Calculated properties

Task: estimate the HSE06-D3(BJ)//r2SCAN+rVV10 result for the etch step (*Si)GeH3 + H2O(g) → *SiH + GeH3(OH)(g) (H2O breaking the last Ge-Si back bond) on Si(111) with a monolayer of H (one on each outermost Si atom) (A_cell = 1.15 nm²) (remark: r2SCAN+rVV10 missed its lab check on barriers).
Answer: ΔE‡ relative to the adsorbed reactants 1.81 eV, barrier height relative to the separated reactants 1.69 eV, backward activation energy Ea,b (adsorbed products as reference) 1.38 eV and effective activation energy Ea,eff (largest rise from any state to any subsequent state, desorption included) 1.81 eV

Task: estimate the ωB97M-V//ωB97X-D3(BJ) result for the gas-phase ion-pair formation e⁻ + GaCl(NMe2)2 → GaCl(NMe2)⁻ + NMe2⁺ + e⁻ (remark: not checked against measurements; a ground state's spin is unsure; the ion is taken intact, though it has a lower isomer).
Answer: 0 K thermochemical limit for the reaction 9.51 eV

Q: What does HSE06 (partly with r2SCAN force constants) + T-matrix and Boltzmann transport give for a Na dopant on a B site (Na_B) in c-boron nitride (N_defect = 1e20 cm^-3, charge state -2, free-carrier scattering omitted) (remark: the same calculation in r2SCAN missed its lab check on dopants that give free carriers; the defect's scattering is probably a little low)?
A: The average inverse relaxation time for phonon-defect scattering at 3 THz (force-constant change ΔK only) is 0.41 ns⁻¹, the average inverse relaxation time for phonon-defect scattering at 4 THz (force-constant change ΔK only) is 1.5 ns⁻¹, the average inverse relaxation time for phonon-defect scattering at 6 THz (force-constant change ΔK only) is 12 ns⁻¹, the average inverse relaxation time for phonon-defect scattering at 8 THz (force-constant change ΔK only) is 120 ns⁻¹, the average inverse relaxation time for phonon-defect scattering at 12 THz (force-constant change ΔK only) is 190 ns⁻¹ and the average inverse relaxation time for phonon-defect scattering at 16 THz (force-constant change ΔK only) is 140 ns⁻¹.

Task: estimate the transition-state theory on RPBE//r2SCAN+rVV10 result for the reaction H2(g) + Cl* → H* + HCl(g) (exchange with a surface group; the two bonds swap partners) at a surface Si atom at a step's edge on otherwise hydrogen-terminated 4H-SiC(000-1) surface with steps one bilayer high (neighbouring Si atom carrying H, lateral cell area 2.62 nm²) (remark: not checked against measurements).
Answer: log rate (base 10, s⁻¹ per free site) with the gas at 1 Torr as the initial state, at 1100 °C -4.1, log rate (base 10, s⁻¹ per free site) with the gas at 1 Torr as the initial state, at 1350 °C -2.6 and log rate (base 10, s⁻¹ per free site) with the gas at 1 Torr as the initial state, at 1600 °C -1.5

Task: estimate the transition-state theory on optB88-vdW//r2SCAN+rVV10 (no better than guessing on published processes) result for the initial uptake of tetrakis(dimethylamido)zirconium after the inhibitor butanethiol (100 Pa; a layer with a one-molecule gap in each cell wherever it stays) on clean Cu(111) vs. amorphous SiO2 with 4.1 OH/nm² (precursor partial pressure 10 Pa) (remark: r2SCAN+rVV10 missed its lab check on sticking probabilities; first steps on ideal surfaces, not a film's selectivity; one patch of a glass that a learned potential made; the limits are for a further step that takes 1 s or no time; the slab has a lower form; this approach missed its lab check on selectivity; uptake on SiO2 may be too high).
Answer: lower bound on log10 of the ratio of uptake rates, Cu(111) to SiO2, at 150 °C -27.1, lower bound on log10 of the ratio of uptake rates, Cu(111) to SiO2, at 250 °C -23.5, upper limit of log10 of the uptake rate on Cu(111) over that on SiO2 at 150 °C -25.6 and upper limit of log10 of the uptake rate on Cu(111) over that on SiO2 at 250 °C -22.4

Q: What does LC-ωPBE-D3(BJ)/SMD//B3LYP-D4 give for Ge-Si bond oxidation in an aqueous medium with HO2⁻ as the oxidant (SiGe represented by a GeH2(OH)-SiH3 cluster) (stepwise oxidative pathway, 1 M etchant, 3 added explicit waters) (remark: this method missed its lab check)?
A: The ΔG of the reactant complex vs. separated reactants (25 °C) is 12.1 kJ mol⁻¹, the free energy of TS1 (Si–O formation with H transfer) relative to the isolated reactants at 25 °C is 30.8 kJ mol⁻¹, the Gibbs energy change on forming the intermediate (bond not yet broken) from the isolated reactants at 25 °C is 16.4 kJ mol⁻¹, the Gibbs energy of the second transition state relative to the separated reactants (Ge-O forms, Ge-Si breaks and O-O breaks, 25 °C) is 59.0 kJ/mol and the product-complex free energy at 25 °C, referenced to the free reactants is -444.9 kJ mol⁻¹.

Q: What does PBEsol ΔSCF on r2SCAN geometries give for Ge on N's site in β-Si3N4 [P63/m] (charge -1, on the N site with 3 Si at 1.73 to 1.74 Å, atom: Si with 3 N at 1.75 to 1.77 Å and 1 Ge at 2.21 Å, 1.8 Å from the defect) (remark: such values missed their lab check; the frozen core may make Si's shifts 10 to 20% too large)?
A: The Si 2p core-level shift relative to the perfect crystal is -1.74 eV.

Task: estimate the PBEsol result for wurtzite AlN co-doped with Mg (8.33% of cation sites) and Hf (8.33% of cation sites) ((0001) epitaxial film, -3% biaxial strain, alloy modeled by one Al40Mg4Hf4N48 SQS) (remark: not checked against measurements).
Answer: cell length a 3.084 Å and c-axis length 5.117 Å

Q: What does r2SCAN with semicore states give for an In atom (bonded to 5 O at 2.08 to 2.18 Å) in amorphous InGaZnO_x (In/Ga/Zn molar ratio 1/2/1) (quenched structure 3, no defects) (remark: such values missed their lab check, which had only other elements; a learned potential made the glass)?
A: The C_Q(¹¹⁵In) is 320 MHz.

Task: estimate the PBEsol result for BaIrIn4 [Pmma] (r2SCAN structure, axes b < c < a).
Answer: average Fermi velocity 6.10 ×10⁵ m/s

Task: estimate the ωB97M-V//ωB97X-D3(BJ) result for gaseous Ni(PF3)2 (name: bis(trifluorophosphine)nickel).
Answer: P 3p character of the excess-electron orbital in the relaxed anion 32 %, Ni 4s character of the excess-electron orbital in the relaxed anion 28 %, Ni 3d character of the excess-electron orbital in the relaxed anion 6 %, F 2p character of the excess-electron orbital in the relaxed anion 5 %, residual weight of the relaxed anion's extra-electron orbital after projecting out the occupied free-atom shells 23 % and RMS radius of the excess-electron orbital in the relaxed anion 2.3 Å

Task: estimate the r²SCAN result for C [Fd-3m] (in tension along [110], other stresses relaxed).
Answer: tensile modulus at low strain 1196 GPa